Simulation summary

| Compound | System | Theory | Remark | Result |
|---|---|---|---|---|
| gas-phase dissociative electron attachment e⁻ + SiEtCl → SiCl⁻ + C2H5 | - | r2SCAN-D4//ωB97X-D3(BJ) | not checked against measurements | thermochemical threshold at 0 K 1.32 eV |
| low-cristobalite SiO2(101) (single-silanol coverage: 4.9 nm⁻²) | band of the Zr-O stretch of O bonded to Hf and Zr (mixed with the skeletal bend at Hf bonded to five O; skeletal bend at Zr bonded to three Cl and two O; one mode per cell) at the reacting site after the step Hf-O-H* + ZrCl4 → Hf-O-ZrCl3* + HCl (earlier: HfCl4 binds at O-H and loses Cl as HCl, then H2O replaces the grafted group's Cl with OH, releasing HCl (three times)), 1.6 nm² cell | rev-vdW-DF2 | not checked against measurements; the product may have lower forms; less sure, as it couples to atoms that were held | out-of-plane IR intensity per cell 21 km/mol |
| substitutional N on the O site in amorphous Ga-Zn-O (Ga:Zn = 1:1) | at an O site originally bonded to Ga at 1.83 Å, Ga at 1.84 Å, Zn at 1.98 Å | HSE06 (relaxed in HSE06) | a learned potential made the glass; not checked against measurements, and a related check on crystals missed; one site in one model | donor ionization energy (+/0) 2.58 eV; (0/−) CTL below the CBM 1.41 eV; (+/−) CTL above the VBM 1.12 eV; (+/0) CTL above the VBM 0.54 eV; acceptor ionization energy (0/−) 1.70 eV |
| short-circuited metal-ferroelectric-metal capacitor of P4mm BaTiO3(001) with RuO2-terminated SrRuO3(001) as the metal | 17 cation planes thick, ending in BaO, at -3% biaxial strain, cubic perovskite SrRuO3 strained to fit the film, abrupt single-domain model, at the interface that the polarization points toward | r2SCAN+rVV10 | not checked against measurements | O(film)–Ru(electrode) contacts per unit interface area 6.8 per nm²; min. contact length (film O to electrode Ru) 2.17 Å; average length of interfacial contacts between O atoms of the film and Ru atoms of the electrode 2.17 Å; Ba(film)–O(electrode) contacts per unit interface area 27.0 per nm²; min. contact length (film Ba to electrode O) 2.75 Å; average length of interfacial contacts between Ba atoms of the film and O atoms of the electrode 2.75 Å |